Computed values

r2SCAN on r2SCAN+rVV10 geometries predicts that an isolated slab with 6 metal-atom layers built from bulk antipolar Pbca ZrO2 in the (001) orientation (indexed on a 10.1 × 5.3 × 5.1 Å cell, clean surfaces, 1 La substituting for Zr and 1 interstitial H per 53 Å² cell, dopants in the surface cation layer) (remark: the same calculation in r2SCAN+rVV10 missed its lab check; includes a lasting rearrangement of the host; includes a rearrangement of a face with the dopants in the middle) has an E_seg(La) relative to mid-slab sites (negative if the segregated site is preferred) of -2.544 eV per La.
DFT (r2SCAN) predicts that manganese diffusing by the vacancy mechanism in AlTi2N (space group No. 194) (replacing aluminum, with an aluminum-site vacancy as its partner) has a manganese Bader net charge in the minimum-energy state of -0.79 e, a μ(Mn) in the lowest-energy state of 3.72 Bohr magnetons, a relaxation volume in the lowest-energy state of 0.8 Å³, a shortest Mn-Ti distance in the lowest-energy state of 2.84 angstrom and a shortest Mn-Al distance in the lowest-energy state of 2.92 angstrom.
r2SCAN+rVV10 predicts that the reaction N-H* + ZrCl4 → N-ZrCl3* + HCl (first ligand exchange) on TiN(111) terminated by a full NH layer at the next N lattice sites (0.93 nm² slab cell) (remark: not checked against measurements) has an adsorption energy before reaction (negative if bound) of -1.65 eV, a reaction energy from separated reactants to separated products of -1.15 eV, an energy change from separated reactants to products still adsorbed on the surface of -1.58 eV and an energy required to desorb the gaseous product of 0.43 eV.
hybrid DFT (HSE06) predicts that N_O near the a-SiO2/a-InGaZnO4 interface (at a depth of 3.0 Å in amorphous InGaZnO4 from interface 1) (remark: one site in one model; a metastable level; the glass itself may hold the carrier; includes a wider rearrangement of the stack; its depth differs with its charge; this method missed its lab check) has an ε(+1/0) − E_VBM, a-InGaZnO4 of 2.53 eV.
transition-state theory on RPBE with PBEsol's prefactor gives a single adsorbed cobalt atom on (111)-oriented platinum strained 1.5% in biaxial tension (remark: not checked against measurements) a k_hop per path along the easiest direction (T = 25 °C) of 7.6e+08 s⁻¹, a k_hop per path along the easiest direction (T = 100 °C) of 4.3e+09 s⁻¹, a k_hop per path along the easiest direction (T = 250 °C) of 3e+10 s⁻¹ and a k_hop per path along the easiest direction (T = 400 °C) of 9.1e+10 s⁻¹.
HSE06 + transition-state theory with r2SCAN prefactors gives F on O's site in amorphous In-Ga-Zn oxide (In:Ga:Zn = 3:2:1) (mean over sites) (remark: a learned potential made the glass; not checked against measurements; a lower hop is often missed; one hop doesn't show how mobile it is) a decimal logarithm of the per-second rate for F hopping to another site over the lowest barrier, charge +1, at 100 °C of -7.1, a decimal logarithm of the per-second rate for F hopping to another site over the lowest barrier, charge +1, at 250 °C of -1.4 and a decimal logarithm of the per-second rate for F hopping to another site over the lowest barrier, charge +1, at 400 °C of 1.8.
HSE06-D3(BJ)//r2SCAN+rVV10 gives the reaction O-Al(acac)2* + H2O + H2O → O-Al(OH)(acac)* + Hacac + H2O (co-reactant's ligand exchange; following O-H* + Al(acac)3 → O-Al(acac)2* + Hacac; the grafted Al is bonded to one O of the surface) on α-cristobalite SiO2(101) with a single-silanol surface concentration of 4.9 × 10¹⁴ cm⁻² (periodic cell with a 1.63 nm² cross section) a computed E_LUMO − E_HOMO of the thin slab before the step (surface states counted) of 4.28 eV, a slab HOMO energy vs. vacuum before reaction of -6.41 eV, a slab LUMO energy relative to vacuum before the reaction step of -2.12 eV, a computed post-reaction bandgap of the thin slab with surface states included and any volatile product desorbed of 4.73 eV, a top of the slab's occupied states referenced to vacuum after the step once any gaseous product has left of -7.05 eV and an energy of the slab's lowest unoccupied state relative to the vacuum level after reaction and removal of any gas-phase product of -2.32 eV.
DFT (r2SCAN) predicts that a substitutional technetium atom in cubic diamond (carbon) (spin magnetic moments of 2 and 1 μB in charge states +1 and 0, respectively) (remark: such values missed their lab check) has a free-to-bound emission linewidth at 0 K (electron capture in charge state +1) of 0.15 eV and a PL FWHM (0 K, hole capture, initial charge 0) of 0.15 eV.
DFT (r2SCAN) predicts that an O atom (bonded to 1 Ga and 3 Zn; 3.56 Å from the defect) at an O vacancy holding one H (charge -1; as H on metal; the missing O was bonded to 2 Ga and 1 Zn; nearest metals Ga at 1.4 Å, Ga at 1.6 Å, Zn at 1.7 Å, Zn at 3.2 Å and Zn at 3.3 Å) in amorphous gallium-zinc oxide (1:5 Ga:Zn) (remark: such values missed their lab check; a learned potential made the glass; it may ionize in a larger cell; metals trap two of the electrons, and in HSE06 such forms are almost never as stable as charge +1) has a C_Q(¹⁷O) of 3.93 MHz and an EFG tensor asymmetry of 0.82.
r2SCAN+rVV10 on r2SCAN geometries predicts that decohesion between adjacent (110) planes in barium titanate (space group No. 99) (tetragonal perovskite structure, cleavage splitting one atomic plane between the two surfaces, O outermost on each) (remark: not checked against measurements; in r2SCAN the structure is unstable, or nearly so, even before it's strained; may depend on the slab's thickness) has a relaxed work of separation W_sep in the 1×1 surface cell (both surfaces combined) of 2.89 J/m².
hybrid DFT (HSE06) predicts that a defect pair of indium replacing gallium and a missing gallium atom in hexagonal gallium nitride (charge 0, spin 3/2, about Cs symmetry, nucleus: Ga with 4 N at 1.93 to 1.94 Å, 3.91 Å from the atom with the most spin, mean of 2 alike) (remark: the isotropic part lacks core polarization) has a gallium-69 hyperfine parameter along the principal axis of weakest coupling of -29.2 MHz, a gallium-69 hyperfine parameter along the principal axis of second-strongest coupling of -32.7 MHz and a ⁶⁹Ga A-tensor eigenvalue of largest magnitude of -33.3 MHz.
HSE06 on r2SCAN geometries gives an O atom (bonded to 4 In; 2.63 Å from the defect) at two interstitial H from a split H2 (charge 0; as one H on metal and a hydroxyl; the metals nearest to either H are In at 1.9 Å, In at 2.0 Å, In at 2.5 Å, In at 2.6 Å and In at 2.7 Å) in non-crystalline In–Ga–Zn oxide with [In]:[Ga]:[Zn] = 10:1:1 (remark: such values missed their lab check; a learned potential made the glass) a C_Q(¹⁷O) of 2.79 MHz.
HSE06 on r2SCAN+rVV10 geometries predicts that layered hexagonal (held flat) ZnO with Cd on 25% of the cation sites (clamped to the wurtzite phase's (0001) plane at +2% biaxial strain, one quasi-random Zn36Cd12O48 cell) (remark: not checked against measurements) has a top of the valence band relative to that in the wurtzite film after aligning at the anion sites of 0.11 eV and a conduction band minimum relative to that of the wurtzite film, aligned at the anions of 0.32 eV.
r2SCAN+rVV10 gives the etch step NF3(g) → 2 F (each on 3 Ni) + NF (on 3 Ni) (NF3 breaking its N-F bond) on clean Ni(111) (lateral cell area of 0.83 nm²) a Bader charge of the reacting Ni at the TS of 0.11 e, a Bader charge of the reacting N at the TS of 0.62 e and a Bader charge of the reacting F at the TS of -0.36 e.
HISS gives an O vacancy near the interface of the (001) face of monoclinic HfO2 on amorphous SiO2 (5.9 Å into the monoclinic HfO2 from interface 2, total charge +1, reaction: H in the O vacancy → the vacancy + H on a nearby anion) (remark: one path at one site in one model; not checked against measurements) an E_a,fwd of 3.39 eV.
DFT-PBEsol gives the band of the Si-O stretch of O bonded to three Hf and Si (mixed with the Hf-O stretch of O bonded to Hf and Si; one mode per cell) at the reacting site after the step O-H* + Si(nPr)Cl3 → O-Si(nPr)Cl2* + HCl on (-111) facet of monoclinic HfO2 hydroxylated to 2.3 terminal and 2.3 bridging OH sites per nm² (lateral cell size 1.3 nm²) (remark: not checked against measurements; the product may have lower forms) an absolute IR intensity A per cell (E-field perpendicular to the surface) of 72 km/mol.
HISS predicts that an Al vacancy near the Si3N4/polar-Al0.25Ga0.75N interfaces (distance into Al0.25Ga0.75N from interface 1 of 5.8 Å, interface 1 being the metal-polar (0001) face of Al0.25Ga0.75N against Si3N4, neighbours 4 N) (remark: one site in one model; a metastable level in HSE06; the same calculation in HSE06 missed its lab check) has a thermodynamic charge-state transition energy (0/-2) from the valence band top of Al0.25Ga0.75N of 2.00 eV.
DD-PBE0 on HSE06 geometries predicts that a defect pair of tantalum replacing zirconium and yttrium replacing zirconium in monoclinic zirconia (space group No. 14) (charge +1, spin 1/2, about C1 symmetry, nucleus: Zr with 7 O at 2.03 to 2.34 Å, 2.17 Å from the atom with the most spin) has a ⁹¹Zr nuclear quadrupole coupling constant (NQCC) of 24.0 MHz and a net unpaired spin inside the atomic Voronoi polyhedron of -0.015 electrons.
rev-vdW-DF2 predicts that CH2CC adsorbed on HfN(100) exposing both Hf and N atoms has a nearest-neighbour C_ads–Hf_surf distance of 2.25 angstrom, a longest C-C bond length in the adsorbate of 1.40 angstrom and a d_C–H of the adsorbed species of 1.10 angstrom.
PBE0-D3(BJ) on r2SCAN+rVV10 geometries gives the reaction Si-Si + CH3OH → Si-OCH3 + H-Si of one molecule with one Si-Si bond in hydrogenated amorphous silicon carbide (SiC:H) with 42% H (modelled as Si40C44H60) (at one 2.38 Å bond picked as typical, with the attacked Si bonded to 3 C and 1 Si, and the leaving Si to 3 C and 1 Si at angles of 97°, 109° and 115° to the bond) (remark: not checked against measurements; the glass is a bond-switching model) an energy of the pre-reaction complex relative to the gas-phase molecule and the bare glass of -0.64 eV.
PW6B95-D3(BJ)//ωB97X-D3(BJ) gives the initial complex of TaH3F2 with AlH3 on the gas-phase ligand-exchange pathway to TaH4F + AlH2F (singlet state) (remark: not checked against measurements) an enthalpy minus the summed enthalpies of the isolated reactants, all at 298 K of -140.1 kJ/mol.
r2SCAN+rVV10 gives a surface In atom (bonded to 5 O; 1.5 Å below the adsorbate-free surface's top heavy atom) beside the adsorbed product of the step O-H* + GaEt3 → O-GaEt2* + C2H6 on surface-hydroxylated bixbyite-structured In2O3(111) bearing 3.4 bridge-bonded OH per nm² (coverage = 0.56/nm2) (remark: the product may have lower forms) a distance from In to its nearest bonded O neighbour of 2.09 angstrom and a longest In–O bond length of 2.28 angstrom.
a mean-field microkinetic model on RPBE//rev-vdW-DF2 (worse than guessing on published processes) gives thermal ALD of CuAl on Al/Cu-terminated η2-CuAl(001) (axes b < c < a) from Cu(P(CH3)3)(acac), then Al(CH3CH(CH2)CH3)3 (doses: 10 Pa for 2 s then 100 Pa for 10 s, with 5 s purges, acac: acetylacetonate) (remark: this model missed its lab check; growth from the precursor alone may be false; the model has no sink for the precursor's carbon, so any that stays limits growth; saturation is unsure, as dense layers rebuild the surface; no growth of CuAl, with solid Al2O3 favoured; that may be false, as this functional puts deposition too far uphill) a net growth per cycle (GPC) of Al at 100 °C of 0.00 atoms/nm², a net growth per cycle (GPC) of Cu at 100 °C of 0.00 atoms/nm², a net growth per cycle (GPC) of Al at 200 °C of 0.00 atoms/nm², a net growth per cycle (GPC) of Cu at 200 °C of 0.00 atoms/nm², a net growth per cycle (GPC) of Al at 300 °C of 0.00 atoms/nm² and a net growth per cycle (GPC) of Cu at 300 °C of 0.00 atoms/nm².
HSE06-D3(BJ) on r2SCAN+rVV10 geometries gives an isolated Br atom on free-standing pristine single-layer 1H-WSe2 (saddle-point configuration for penetration) (remark: bonds of the sheet break open; new bonds form within the sheet) a net spin moment of 1 Bohr magnetons, a magnitude of the largest atomic moment opposing the main one, in its PAW sphere of 0.47 Bohr magnetons, a largest absolute atomic moment inside the PAW augmentation sphere of 0.62 Bohr magnetons and a computed band gap at Γ for a periodic sheet of 81 atoms of 0.82 eV.
r2SCAN on r2SCAN+rVV10 geometries predicts that a Cl atom (bonded to Si; Cl-Si 2.13 Å) of intact adsorbed SiCl4 on Si(100)-(2×1):H,NH2 with one of each on every dimer and all NH2 along the same edge of the row (coverage = 0.85/nm2) has a ground-state q_Bader(Cl) of -0.74 e, a final-state Bader charge of Cl, including the core-hole charge of 0.02 e and an extra electrons in the adsorbate's Bader volumes with the core hole relative to the ground state (overestimate of charge transfer) of 0.12.
hybrid DFT (HSE06) predicts that a defect pair of calcium replacing aluminum and silicon replacing aluminum in α-alumina (space group No. 167) (charge +1, spin 1/2, about C1 symmetry, nucleus: O with 4 Al at 1.84 to 1.98 Å, 2.8 Å from the atom with the most spin) has a smallest-magnitude principal value of the ¹⁷O hyperfine tensor of 0.75 MHz, an intermediate-magnitude principal value of the ¹⁷O hyperfine tensor of 0.80 MHz, a ¹⁷O principal hyperfine coupling constant (largest in magnitude) of -11.8 MHz and an A_iso^core(¹⁷O) of 3.29 MHz.
r2SCAN-D4/SMD//B3LYP-D4 gives the aqueous cleavage of the Sn-O bond of SnF3-OSi(OH)3 (a cluster model of a silicate of Sn) by water (model with 3 extra explicit waters, bond hydrolysis in pure water) (remark: this method missed its lab check; the metal has fewer neighbors than in many solids, so may react far more easily than its film; the metal may hold too few waters; ωB97M-V's barriers on metals are below measured ones; forms with a further bridge, which can be much lower, were left out) a Gibbs energy of activation at 25 °C taken as the largest increase from the reactants or any preceding minimum of 62.9 kJ/mol and a log10 of the reaction rate per bond in 1/s from the Eyring equation for pure water at 25 °C of 1.8.
harmonic transition-state theory on rev-vdW-DF2 gives the reaction Cu(iPr-amd)* + H* → Cu* + HiPr-amd* on Al-terminated θ-CuAl2(001) precovered with 16.4 H per nm² (1.83 nm² cell, HiPr-amd: N,N'-diisopropylacetamidine, iPr-amd: N,N'-diisopropylacetamidinate) (remark: this method missed its lab check on clean surfaces' barriers; the surface itself rearranges; the layer rearranges into a higher form than its reference, and a lower one may exist; the barrier may be too high, as the path starts above the reactants' lowest state; may include a further rebuilding of the surface; the barrier may be too low, as DFT didn't follow the whole path; may be too fast, as any rise to the separated fragments isn't counted) a log10 k_fwd (s⁻¹ per site, unit coverages) at 200 °C of -10.3, a log10 k_fwd (s⁻¹ per site, unit coverages) at 300 °C of -6.2 and a log10 k_fwd (s⁻¹ per site, unit coverages) at 400 °C of -3.2.
PBE0-D3(BJ)/SMD//B3LYP-D4 predicts that the aqueous oxidation of the Si-Si bond of SiH(OSiH3)2-SiH3 (a cluster model of silicon's native oxide) by peracetic acid with HF (3 further explicit waters, etchant at 1 mol/L, its parts already together, multistep oxidation) (remark: this method missed its lab check; the change with temperature is unreliable) has a log10 of the pseudo-first-order Eyring rate constant per bond in s⁻¹ at 80 °C and 1 mol/L preassociated etchant of -1.4.
r2SCAN-D4/SMD//B3LYP-D4 predicts that the H2C2O4-mediated scission of the Ta–O bond of the Ta2O5 cluster model TaO(OH)2-OTaO(OH)2 in water (extra explicit waters: 3, etchant: 1 M, path: new group binds to the metal first) (remark: this method missed its lab check; includes the metal's uptake of water; the metal may hold too few waters; forms with a further bridge, which can be much lower, were left out) has a G_rel of the reactant complex (RC) at 25 °C, with the infinitely separated reactants set to zero of -84.5 kJ/mol, a free energy of the Ta–O bond-forming transition state TS1 relative to the isolated reactants at 25 °C of -81.5 kJ/mol, a relative Gibbs energy of intermediate 1 (bond intact, new group other than H2O on the metal center, 25 °C, separated reactants = 0) of -112.6 kJ/mol, a G_rel(TS2) at 25 °C (Ta–O bond making, isolated reactants = 0) of -77.1 kJ/mol, a Gibbs free energy of the second intermediate (bond intact, new non-water ligand on the metal) relative to the separated reactants at 25 °C of -149.1 kJ/mol and a Gibbs free energy of TS3 (2 H transfers) relative to the separated reactants at 25 °C of -95.7 kJ/mol.
RPBE//rev-vdW-DF2 predicts that C2H5(a) → CH3(a) + CH2(a) at the Al-terminated Ni2Al3(10-11) surface has an activation energy from the adsorbed reactant of 1.94 eV.
PBE0-D3(BJ)/SMD//B3LYP-D4 gives the breaking of the Ge-O bond in a cluster model of SiGe oxide, Ge(OH)F2-OSiH3, on reaction with HCl in the aqueous phase (3 additional explicit water molecules, 1 M preassociated etchant, associative pathway) (remark: this method missed its lab check) a Gibbs free energy change for forming the third intermediate (adduct) from the isolated reactants at 25 °C of 7.3 kJ/mol, a G(TS4) − G(separated reactants) for Ge-O cleavage at 25 °C of 24.6 kJ/mol and a Gibbs energy ΔG of the post-reactive complex relative to the reactants at infinite separation (25 °C) of -0.3 kJ/mol.